First-principles data

antipolar orthorhombic (Pbca) HfO2 with Se on 1.56% of the anion sites, fully relaxed Hf32O63Se supercell; r²SCAN+rVV10; ECN of Hf: 6.8; mean bond length around Hf: 2.139 Å; ECN of O: 3.4; mean bond length around O: 2.136 Å; ECN of Se: 3.5; mean bond length around Se: 2.509 Å